First-principles data

Within HSE06, Pb substituting for Sn (site 1 of 4) in Ba2Ga3Sn5 (C222) (1 in 15) is found to have a ΔE_sub of 0.14 eV.